Compound & System & Method & Remark & a_iso(¹⁷O) [MHz] & Axial component of the ¹⁷O hyperfine tensor, (A∥ − A_iso)/2 [MHz] \\
\hline
m-ZrO₂ & Si_Zr defect, charge -1, spin 1/2, about C1 symmetry, nucleus: O with 1 Si at 1.67 Å and 2 Zr at 2.12 to 2.20 Å, 1.67 Å from the atom with the most spin & r2SCAN on HSE06 geometries & in a test radical the isotropic part was over 25% off the all-electron value & -52.0 & -9.26 \\